Simulation summary

Task: estimate the r²SCAN+rVV10 result for H<sub>2</sub> on fluorinated bixbyite In<sub>2</sub>O<sub>3</sub>(111) (3.4 bridging F/nm²) (non-dissociative adsorption, θ = 0.56 nm⁻²).
Answer: shortest nonbonded distance from H of the adsorbed species to In of the substrate surface 2.62 Å and largest adsorption-induced change in H-H bond length 0.010 Å